Compound	Space group	Theory	Arithmetic mean of the Voigt and Reuss shear moduli [GPa]	Young's modulus (Voigt–Reuss–Hill average) [GPa]	Frequency of the highest optical mode at Γ in the computed cell [1/cm]	ΔH_mix relative to YMn₂Ge₂ (I4/mmm) and YNi₂Ge₂ (I4/mmm) [meV atom⁻¹]	Polycrystalline Poisson's ratio ν (Hill average)	Polycrystalline longitudinal sound velocity [km s⁻¹]
orthorhombic Y₂MnNi₃Ge₄	C222	PET-OMat-S (machine-learned potential)	52.63	135.2	306.1	13.88	0.285	4.948